| Compound | Space group | Case | Method | Remark | Result |
|---|---|---|---|---|---|
| In-Ga-O in the amorphous phase (In:Ga at. ratio 3:1) | - | O atom (bonded to 2 In and 1 Ga at 1.80 to 2.30 Å), defect-free, quenched sample 5 | r²SCAN with semicore states | such values missed their lab check; a learned potential made the glass | oxygen-17 quadrupolar coupling C_Q 4.22 MHz |
| the gas-phase protolysis Ta(N(CH3)2)5 + CH3OH → Ta(N(CH3)2)4(CH3O) + HN(CH3)2 | - | - | ωB97M-V//ωB97X-D3(BJ) | - | Eckart tunnelling factor κ at 100 °C for the highest TS 1; Eckart tunnelling factor κ at 200 °C for the highest TS 1; Eckart tunnelling factor κ at 300 °C for the highest TS 1; Eckart tunnelling factor κ at 400 °C for the highest TS 1 |
| Si-N bond breaking by HF(aq) in SiCN modeled as a SiF3-NHCH3 cluster | - | 3 further explicit waters, etchant at 1 mol/L, associative path | ωB97M-V/C-PCM//B3LYP-D4 | this method missed its lab check; ωB97M-V's Si-N barriers are far below those from measured etch rates | largest free energy barrier at 25 °C measured from the reactants or any preceding minimum 81.8 kJ/mol; log10 of the per-bond transition state theory rate in s⁻¹ at 25 °C in 1 M etchant -1.5 |
| formation of [Cu(C10H12N2O8)]²⁻(aq) and H⁺(aq) from [Cu(C10H13N2O8)]⁻(aq) | - | ligand, in any protonation state: ethylenediaminetetraacetate | ωB97M-V/SMD//B3LYP-D4 with no outer waters and a literature proton hydration energy | this method missed its lab check; the method's mean absolute error on like measurements is 4.1 log units | ionisation constant pKa at 25 °C 2.6; standard reaction Gibbs energy at 25 °C 14.9 kJ/mol |
| aqueous HF2⁻ etch step that cleaves the Si-H bond of SiH2(NH2)-H (a cluster representing H-rich nitride or polysilazane) | - | 3 further explicit waters, etchant at 1 mol/L, associative path | ωB97M-V/SMD//B3LYP-D4 | this method missed its lab check | E_rel(Int3) vs. separated reactants, bond broken, new group on the centre -32.1 kJ/mol; electronic energy of TS4 (H transfer) relative to the separated reactants -22.7 kJ/mol; ΔE_elec of the product complex vs. separated reactants -127.0 kJ/mol |
| monoclinic HfO2(-111), initially bare, with O replaced by 2 Cl at 0.8 per nm² | - | recoil ejection of HfCl from the surface, kick along the outward normal to the group HfCl as a whole with ligands that it shared with its neighbours, which has 6 Hf-O and 1 Cl-Hf bonds to the surface and whose Hf lies 2.45 Å below the highest atom, 1.31 nm² cell at 0 K | r2SCAN | - | mean Bader charge ⟨q_O⟩ of its bonding partners before the recoil -1.32 e |
| a shorted capacitor of polar (Pca21) Hf0.5Zr0.5O2 (111) between Pt(111) electrodes | - | 6 cation planes thick, ordered alloy, fcc Pt strained to fit the film, abrupt single-domain model, polarization counted from cubic fluorite, with Nb in place of all the outermost cations and 1/2 O added for each outermost cation at its top interface, polarized away from the top interface | r²SCAN+rVV10 | not checked against measurements; an electrode reconstructed | out-of-plane electric field in the film (negative when opposite to the polarization) 3.3 MV/cm |
| chlorine-passivated (2×1) reconstruction of the germanium (001) surface, outside the reaction site | - | reaction Si3H8(g) → Si2H5* + SiH3* (dissociative adsorption) at the two atoms of one dimer (bare Ge and bare Ge), 2.56 nm² cell | HSE06-D3(BJ)//r²SCAN+rVV10 | r2SCAN+rVV10 missed its lab check on barriers; one fragment hasn't reached its own site | barrier height referenced to the adsorbed state 0.39 eV; E_a,overall (largest energy increase from any state to a later one) 0.39 eV |
| OH adsorbed on CsCl-type RuSi(110), Ru/Si termination, O precoverage 10.3 nm⁻² | - | 0.97 nm² cell | rev-vdW-DF2 | the surface itself rearranges; the layer rearranges into a lower form than its reference; may include a further rebuilding of the surface | shortest O-Si distance (adsorbate O, surface Si) 1.68 Å; oxygen–hydrogen bond length in the adsorbate 0.98 Å |
| hydrogen-terminated silicon (110) with one Si-H bond per top-layer atom | - | etch step (*Si)(*SiH)2Si(OCH3) + HF(g) → (*Si)(*SiH)SiF(OCH3) + *SiH2 (HF breaking the Si-Si chain bond), 1.25 nm² cell | r²SCAN+rVV10 | - | Δμ_⊥ per cell (initial surface → TS, outward positive) -0.16 e Å; Hirshfeld charge on the reacting F atom at the transition state -0.18 e; Hirshfeld charge on the reacting H atom at the transition state 0.02 e; change Δp in the outward component of the cell's electric dipole moment from the starting surface to the final state with products adsorbed -0.07 e Å |
| Ni3Al | Pm-3m | Br trapped at a vacancy of Al, Br next to 12 Ni, including the vacancy's formation, Br taken from Br2 gas, removed Al referred to the pure element | PBEsol on rescaled r²SCAN geometries | not checked against measurements; run without spin, though r2SCAN would give the crystal moments | solution energy without ZPE correction 3.73 eV; solution energy including r2SCAN zero-point energy 3.74 eV |
| Al3 Ru2 | I4/mmm, No. 139 | substitutional Rh on the Ru site (RhRu) | r2SCAN | not checked against measurements | Rh impurity formation energy, referenced to bulk Rh and bulk Ru -0.80 eV |
| In-Zn-O in the amorphous phase (In:Zn at. ratio 1:1) | - | O atom (bonded to 3 In and 2 Zn; to 2 In and 1 Zn without the defect; 3.65 Å from the defect) at interstitial H (charge -1; as a hydroxyl; nearest metals In at 2.6 Å, In at 2.7 Å, In at 3.2 Å, In at 3.2 Å and In at 3.4 Å) | r2SCAN | such values missed their lab check; a learned potential made the glass; it may ionize in a larger cell; metals trap two of the electrons, and in HSE06 such forms are almost never as stable as charge +1 | oxygen-17 quadrupolar coupling C_Q 2.59 MHz; η (EFG) 0.40 |
| In-Ga-O in the amorphous phase (In:Ga at. ratio 1:5) | - | Ga atom (neighbours O at 1.89, 1.92, 1.97, 1.99 and 2.25 Å; nearest metal Ga at 2.76 Å; 1.4 Å from the defect) at an O vacancy with one H 3.3 Å away (charge 0; as H on metal; the missing O was bonded to 3 Ga; the metals nearest to the vacant site are Ga at 1.4 Å, Ga at 1.8 Å, Ga at 2.2 Å, Ga at 3.2 Å and Ga at 3.6 Å) | HSE06 on r²SCAN geometries | a learned potential made the glass; this form is never the stable one in HSE06 | s-channel spin population in the atom's projector augmented-wave sphere 0.023 electrons; p-orbital spin population in the atom's PAW sphere 0.037 electrons; d spin density integrated over the atom's PAW sphere 0.018 electrons |
| hexagonal lanthanum sesquioxide | - | substitutional Ni on the La site (NiLa), charge +1, spin 2, about Cs symmetry, nucleus: O with 1 Ni at 1.93 Å and 3 La at 2.35 Å, 1.93 Å from the atom with the most spin | HSE06 | a lower, rearranged state exists | p-orbital spin population in the atom's PAW sphere 0.141 electrons |
| Ga-Zn-O in the amorphous phase (Ga:Zn at. ratio 1:5) | - | O atom (bonded to 1 Ga and 3 Zn at 1.88 to 2.07 Å), defect-free, quenched sample 6 | r²SCAN with semicore states | such values missed their lab check; a learned potential made the glass; the sign means little, as η is near 1 | oxygen-17 quadrupolar coupling C_Q 2.85 MHz |
| O-covered Ir(111) (0.25 ML, fcc sites, 2×2) | - | Cl atom (bonded to Ir of the surface) of reacted WOCl4 (split into Cl3OW (on Ir and O) and Cl (on Ir)), coverage 0.98 per nm² | r²SCAN ΔSCF on r²SCAN+rVV10 geometries | not checked against measurements; other products may be lower | BE(Cl 2p3/2) + Φ(adsorbate-free surface) − BE(Cl 2p3/2, Cl bonded to W in WOCl4 gas) -3.48 eV; Cl 2p3/2 BE shift, initial-state part (adsorbate-free surface WF added, reference: Cl bonded to W in gas-phase WOCl4) -0.80 eV; electronic relaxation part of the work-function-corrected chlorine 2p3/2 XPS shift vs. Cl attached to W in WOCl4 vapour (Φ of the adsorbate-free surface added) -2.68 eV |
| amorphous InGaZnO4 (cooled at 3 K/ps) | - | O atom (bonded to 2 Ga and 1 Zn; 3.37 Å from the defect) at an O vacancy (charge +2; the missing O was bonded to 1 Ga and 2 Zn; nearest metals Zn at 2.2 Å, Ga at 2.7 Å, Zn at 2.8 Å, Zn at 3.0 Å and Ga at 3.5 Å) | HSE06 on r²SCAN geometries | such values missed their lab check; a learned potential made the glass; includes a lasting rearrangement of the glass | oxygen-17 quadrupolar coupling C_Q 3.96 MHz |
| aqueous half-reaction [CeF3(H2O)5]⁺ + e⁻ → [CeF3(H2O)4] + H2O | - | - | r²SCAN-D4/SMD//B3LYP-D4 with 12 explicit outer waters | the method's mean absolute error on like measurements is 0.30 V; Ce's f orbital was held fixed, which can move it by several kJ/mol | standard reduction potential on the SHE scale 0.37 V |
| monoclinic HfO2(001) on amorphous SiO2 | - | Hf atom (bonded to 6 O at 2.05 to 2.25 Å; 2.2 Å from the defect's centre; 4.1 Å into the monoclinic HfO2 from the interface) at an O vacancy (charge +1; spin moment 1 μB; 5.9 Å into the monoclinic HfO2 from the interface) in a stack | HSE06 | one small model of the interface | IAO partial charge on Hf in the ground state 1.42 e |
| reaction Ti(CH3)2Cp2* → Ti(cyclo[CCHCHCHCH])(CH3)2(Cp)* + H* on Si-terminated C54-TiSi2(111) precovered with 7.7 CH3 per nm² | - | 1.82 nm² cell | harmonic transition-state theory on r²SCAN+rVV10//rev-vdW-DF2 | the same calculation in rev-vdW-DF2 missed its lab check on clean surfaces' barriers; the surface itself rearranges; may be too fast, as any rise to the separated fragments isn't counted | log10(k_f/s⁻¹) at 200 °C -14.8; log10(k_f/s⁻¹) at 300 °C -10.0; log10(k_f/s⁻¹) at 400 °C -6.7; log10 of the reactive sticking probability at 300 °C, assuming no blocking by the layer -22.3 |
| In-Zn-O in the amorphous phase (In:Zn at. ratio 1:5) | - | O atom (bonded to 1 In and 3 Zn; to 1 In and 4 Zn without the defect; 2.31 Å from the defect) at an O vacancy (charge +2; the missing O was bonded to 4 Zn; nearest metals Zn at 2.0 Å, Zn at 2.1 Å, Zn at 2.3 Å, Zn at 2.5 Å and Zn at 3.3 Å) | HSE06 on r²SCAN geometries | such values missed their lab check; a learned potential made the glass; includes a lasting rearrangement of the glass | oxygen-17 quadrupolar coupling C_Q -2.09 MHz |
| Nb_5 adsorbed on pristine β-Si3N4(0001) | - | lowest form found, unreacted with the surface | r²SCAN+rVV10 | this method missed its lab check; rests on an intact structure that is metastable against reacting with the surface; the surface is metastable, as it has a lower form; the flat form isn't level | per-atom dissociation energy of the supported cluster into isolated adatoms -0.41 eV |
| TS for the homogeneous vapor-phase exchange of ligands that converts SnH2(CH3)2 and SiH4 into SnH3(CH3) and SiH3CH3 | - | singlet path | ωB97X-D3(BJ) | - | magnitude of the imaginary vibrational frequency 492 cm-1; Sn···Si separation in the additional bonding contact between the reactants 2.87 Å; Sn-Si MBO (additional reactant–reactant bond) 0.31; Hirshfeld fragment charge (first reactant) 0.09 e |
| amorphous In-Ga oxide (In:Ga = 2:1) | - | O atom (bonded to 3 In and 1 Ga; to 2 In and 1 Ga without the defect; 2.97 Å from the defect) at interstitial H (charge -1; as H on metal; nearest metals In at 1.9 Å, In at 1.9 Å, Ga at 2.6 Å, In at 3.2 Å and Ga at 3.3 Å) | HSE06 on r²SCAN geometries | such values missed their lab check; a learned potential made the glass; usually not the lowest form at this charge; includes a lasting rearrangement of the glass | oxygen-17 quadrupolar coupling C_Q -2.28 MHz |
| GaN(10-10) with Ga-NH2 and N-H surface groups, one on each top Ga and N atom | - | reaction N-H* + Ga(NMe2)3 → N-Ga(NMe2)2* + HNMe2 (first ligand exchange), 0.99 nm² cell | transition-state theory on HSE06-D3(BJ)//r²SCAN+rVV10 | r2SCAN+rVV10 missed its lab check on barriers; the products lie above the transition state | log10 of the rate constant in s⁻¹ from the adsorbed state at 100 °C 3.9; log10 of the rate constant in s⁻¹ from the adsorbed state at 200 °C 5.8; log10 of the rate constant in s⁻¹ from the adsorbed state at 300 °C 7.1; log10 of the rate constant in s⁻¹ from the adsorbed state at 400 °C 8.0 |
| zinc-blende GaP | F-43m | O on P's site next to a vacancy of Ga, charge -1, spin 1/2, about C1 symmetry | DD-PBE0 on HSE06 geometries | - | total gallium spin population 0.12 electrons; total oxygen spin population 0.00 electrons; total phosphorus spin population 0.88 electrons |
| an SnS-type monolayer of PbSnSeTe (Sn and Se above, Pb and Te below) | - | in a form with no polar shift, on the polar form's lattice | PBEsol | not checked against measurements | total energy minus that of the polar form 43.80 meV per 4-atom cell |
| clean, distorted cubic TaN(100) surface | - | O atom (bonded to C and Ti, and to Ta of the surface; one of 4 alike) of intact adsorbed Ti(OiPr)4, coverage 0.65 per nm² | r²SCAN ΔSCF on r²SCAN+rVV10 geometries | its lab check passed, but had no case like this; the thin slab distorts; the surface is metastable, as it has a lower form; the slab is probably too thin, so it may be 0.4 eV off; the hole is probably overscreened in this small cell | O 1s BE (vs. E_F, one-point calibration to experiment) 532.16 eV |
| CoSi2 | Fm-3m | Fe on Si's site, rich limits set by the pure elements or spontaneous vacancies, ignoring other compounds | PBEsol on r²SCAN geometries | not checked against measurements | heat of solution of bulk iron at the Co-rich limit 0.23 eV; heat of solution of bulk iron at the Si-rich limit 1.10 eV |
| Ti in place of one Ni atom 1.4 Å below the Al-terminated NiAl(100) surface | - | - | BEEF-vdW on rescaled rev-vdW-DF2 geometries | the same calculation in rev-vdW-DF2 missed its lab check on pure metals; the clean slab may be magnetic; metastable, as a structure with a displaced host atom lies lower | energy to replace one nickel atom with titanium, using solid titanium and ferromagnetic solid nickel as reservoirs 1.18 eV |
| α-Ga2O3 (R-3c) with Hf on 1.56% of the Ga sites (6.5×10²⁰ cm⁻³) | - | periodic array of neutral dopants, at the undoped r2SCAN lattice, no spin-orbit coupling | TASK on r²SCAN geometries | the same calculation in HSE06 missed its lab check | Fermi level position with respect to the valence band edge (E_F − E_v) 5.425 eV; optical m* for n-type carriers 0.392 m_e; bare plasma energy 1.51 eV |